Calculated properties

With r²SCAN, we obtain for Sr on Hf's site next to interstitial Cu in monoclinic HfO2 (space group P21/c) (charge +1, atom: O with 1 Cu at 1.83 Å, 2 Hf at 2.07 to 2.25 Å and 1 Sr at 2.37 Å, 1.8 Å from the defect) a net Bader charge on O in the ground state of -1.15 e and a Δq_Bader(O) relative to the pristine bulk of 0.15 e.